Computed values

## V12As3P (Fm-3)
SevenNet-0 (machine-learned potential) results
formation energy per atom: -0.44 eV per atom

## Cu₄PbBaO₄ (I4̄m2)
PBEsol results
formation energy per atom: -1.03 eV per atom

## Sn₄Pb₄Se₃Te₅ (Cm)
SG4 results
remark: doubtful: it includes the strain energy of another functional's geometry
formation energy per atom: -0.36 eV per atom

## ZrYGe (P4/nmm)
vdW-DF-cx results
remark: doubtful: it includes the strain energy of another functional's geometry
formation energy per atom: -0.79 eV per atom

## Mg₂BaGe₂ (I4/mmm)
PET-OMat-S (machine-learned potential) results
formation energy per atom: -0.48 eV per atom

## WSb₂S (C2/m)
PET-OMat-S (machine-learned potential) results
formation energy per atom: -0.22 eV per atom

## SnCdCu₂SeTe₃ (Cm)
BLYP results
remark: doubtful: it includes the strain energy of another functional's geometry
formation energy per atom: -0.27 eV per atom

## GaAlS₂Se (Cc)
PET-OMat-S (machine-learned potential) results
formation energy per atom: -0.83 eV per atom

## La₂SrBa₃O₆ (C2)
HSE06 results
remark: doubtful: it includes the strain energy of another functional's geometry
formation energy per atom: -2.72 eV per atom

## Pd₄Ru₄Sb₃As (P4̄3m)
optB86b-vdW results
formation energy per atom: -0.01 eV per atom

## Ba4SbS2 (Cmcm)
PBEsol results
formation energy per atom: -1.57 eV per atom

## Ni₄CuPt₂Rh (I4/mmm)
r2SCAN+rVV10 results
formation energy per atom: -0.06 eV per atom

## Al₃Ga₄P₃Sb₄ (R3m)
GAM results
formation energy per atom: 0.05 eV per atom

## CrZr₂N₃ (Immm)
OFR2 results
remark: doubtful: it includes the strain energy of another functional's geometry
formation energy per atom: -1.51 eV per atom

## Zn₂Mg₂BaGe₂ (R3̄m)
PBEsol results
formation energy per atom: -0.31 eV per atom

## AlGa₂Au₃ (Pmmn)
PBEsol results
formation energy per atom: -0.28 eV per atom